Calculated properties

Q: What does DFT (PBEsol) give for PbTiO2Te (space group I4mm) (at 5 GPa)?
A: The lattice constant a is 3.599 Å, the lattice constant c is 12.63 Å, the density is 8.415 g/cm³, the mean distance to the nearest neighbour is 2.281 Å, the shortest distance from Ti to its first shell of neighbours is 1.966 Å and the longest distance from Ti to its first shell of neighbours is 1.966 Å.